DFT results

Nb3Te4 (12-30) (space group P6_3/m, hexagonal); PBEsol; surface energy per unit area: 0.7 J m-2
chalcopyrite BeSiAs2 (101); r2SCAN+rVV10; surface energy per unit area: 1.2 J m-2
Ni3InN (100) (space group Pm-3m, cubic), no spin; r2SCAN; surface energy per unit area: 1.3 J m-2
LiHgAsO4 (010) (space group Pnma, orthorhombic); r2SCAN; surface energy per unit area: 0.5 J m-2
GaAl3N4 (space group Pm), (010) surface; r2SCAN+rVV10; surface energy per unit area: 2.6 J m-2
TiV2N (111) (space group C222_1, orthorhombic); r2SCAN; surface energy per unit area: 2.7 J m-2
LaTaSi3 (space group P63/mmc), (20-21) surface; r2SCAN; surface energy per unit area: 1.6 J m-2
Zr6AlTe2 (space group P-62m), (21-30) surface; r2SCAN; surface energy per unit area: 1.3 J m-2
lithium monosilicide (LiSi) (space group I4_1/a, tetragonal), (100) face; r2SCAN; surface energy per unit area: 0.7 J m-2
Li2CaAg (110) (space group Pnna, orthorhombic); r2SCAN; surface energy per unit area: 0.6 J m-2
magnesium ditantalate (MgTa2O6) (space group Pbcn, orthorhombic), (110) face; r2SCAN; surface energy per unit area: 1.2 J m-2
TlBiP2S6 (101) (space group P2_1, monoclinic); r2SCAN+rVV10; surface energy per unit area: 0.3 J m-2
Ag4Cd3Sn (221) (space group Pmma, orthorhombic); r2SCAN; surface energy per unit area: 0.7 J m-2
Ba2Gd2O5 (space group P4mm), (102) surface; r2SCAN; surface energy per unit area: 0.6 J m-2
CdIn2SnAs4 (103) (space group I-42m, tetragonal); r2SCAN+rVV10; surface energy per unit area: 0.7 J m-2
ordered Mg0.75Zn0.25Te (102) (space group I-42m, tetragonal); r2SCAN; surface energy per unit area: 0.4 J m-2
HfNb5C4 (001) (space group C2/m, monoclinic); r2SCAN; surface energy per unit area: 2.8 J m-2
SrCu3Sn4O12 (space group Im-3), (100) surface; r2SCAN; surface energy per unit area: 2.5 J m-2
ordered Sn0.5Ge0.5Te (110) (space group Pm, monoclinic); r2SCAN; surface energy per unit area: 0.2 J m-2
Sc2Se2S (131) (space group C2/m, monoclinic); r2SCAN+rVV10; surface energy per unit area: 0.6 J m-2
Na2ReO3 (131) (space group C2/m, monoclinic); r2SCAN; surface energy per unit area: 0.9 J m-2
VCrC (112) (space group P2_12_12, orthorhombic); r2SCAN; surface energy per unit area: 2.9 J m-2
BaNpO4 (space group Pbcm), (100) surface; r2SCAN; surface energy per unit area: 0.9 J m-2
ordered CdSn0.5Si0.5As2 (103) (space group I-4, tetragonal); r2SCAN+rVV10; surface energy per unit area: 0.8 J m-2